Simulation summary

monoclinic V<sub>2</sub>Fe<sub>2</sub>O<sub>7</sub> (C2/m, monoclinic)
functional: r²SCAN+U
Fe 3d electron count per atom (filled states): 6.1
iron 3d band centre (filled states only, valence band top at zero): -3.66 eV
V 3d electron count per atom (filled states): 2.9
vanadium 3d band centre (filled states only, valence band top at zero): -5.30 eV
O 2p electron count per atom (filled states): 4.9
oxygen 2p band centre (filled states only, valence band top at zero): -4.43 eV

monoclinic UOBr<sub>2</sub> (Cm, monoclinic)
functional: r²SCAN+rVV10
Br 4p electron count per atom (filled states): 5.2
bromine 4p band centre (filled states only, valence band top at zero): -3.02 eV

monoclinic Mg<sub>2</sub>Ca<sub>7</sub>N<sub>6</sub> (C2/m, monoclinic)
functional: r2SCAN meta-GGA
N 2p electron count per atom (filled states): 4.9
nitrogen 2p band centre (filled states only, valence band top at zero): -0.87 eV

orthorhombic NaOH (sodium hydroxide) (Pbcm, orthorhombic)
functional: r2SCAN meta-GGA
O 2p electron count per atom (filled states): 5.2
oxygen 2p band centre (filled states only, valence band top at zero): -1.73 eV
H 1s electron count per atom (filled states): 0.3
hydrogen 1s band centre (filled states only, valence band top at zero): -4.72 eV